First-principles data

With r2SCAN+U+rVV10, we obtain for RbPbTiCl6 in P1 an effective density of valence states at 300 K of 4.8e+20 per cm³, a distance to the next valence band of its spin of 1.47 eV and a distance to the valence top of the other spin of 1.52 eV.
With r²SCAN, we obtain for RaGdF5 in C2/c, monoclinic an effective density of valence states at 300 K of 7.3e+20 per cm³, a distance to the next valence band of its spin of 0.00 eV and a distance to the valence top of the other spin of 0.30 eV.